SnCs₂O₃ (Cmcm, no. 63) by HSE06 → formation enthalpy -1.55 eV/atom
UCeSb₂ (P3̄m1, no. 164) by r2SCAN → formation enthalpy -0.94 eV/atom
Cu₂B₂O₅ (P1̄, no. 2) by r2SCAN+U+rVV10 → formation enthalpy -1.78 eV/atom
VTaZn₂La₄O₁₂ (P1̄, no. 2) by r2SCAN → formation enthalpy -3.14 eV/atom